First-principles data

Formula & Space group & Case & Theory & Energy quantum of the softest of the three localised phosphorus vibrations with the host held fixed [meV] & ħω_2 of P in the frozen host (ω1 ≤ ω2 ≤ ω3) [meV] & Energy of the highest of the three local vibrational modes of P in a frozen host lattice [meV] \\
\hline
tetragonal Ru2Al3 & I4/mmm & P_i, most stable site, P next to 2 Al and 4 Ru & r2SCAN meta-GGA & 55 & 55 & 56 \\